{"compound": "tetragonal WMo3", "space_group": "P4/mmm", "system": "neutral Mo_W center, 32-atom cell", "method": "r2SCAN meta-GGA", "density of states N(E) averaged over approximately EF ± 0.4 eV [states/eV per atom]": 0.551}